DFT results

Calculations on RaFeSi₂O₆ in P4/mmm with r2SCAN+U yield a total magnetic moment per atom of 0.00 μ_B/atom.
With optB86b-vdW, we obtain for Pb₂(BF₄)IF₂ in Cm a calculated smallest direct gap of 3.54 eV.
With r2SCAN+rVV10, we obtain for HgAu2SnSe4 in Pc a formation energy of -0.18 eV per atom.
With PBE, we obtain for EuPt₄B in P6/mmm a shear modulus G of 54 GPa and an elastic modulus of 147 GPa.
With r2SCAN+rVV10, we obtain for CsCoFeO₄ in I-4 a cell volume per atom of 19.3 Å^3/atom.
Calculations on LaPt₂AlSi in I4mm with PBE yield a cell volume per atom of 19.3 Å^3/atom.
With PBE, we obtain for hexagonal Laves phase CaMg₂ a shear modulus G of 20 GPa and an elastic modulus of 50 GPa. Experiment gives it a shear modulus of 21.3 GPa (Voigt average from measured stiffnesses).
With PBE, we obtain for NaAlSn₂ in I-42d a formation energy of -0.10 eV per atom.
Calculations on NiF3 in Fd-3m with r2SCAN+U yield a calculated band gap of 0.00 eV.
Calculations on La₂MnGaO₆ in I4/m with PBE yield a cell volume per atom of 12.2 Å^3/atom.
Calculations on Cs2HgSn in Cmcm with r2SCAN yield a density of 5.10 g/cc, a formation energy with respect to competing phases of 11 meV per atom and a crystal binding energy relative to isolated atoms of 1.61 eV per atom.
Calculations on TlDyF₄ in P4/mmm with r2SCAN yield a formation energy of -3.61 eV per atom.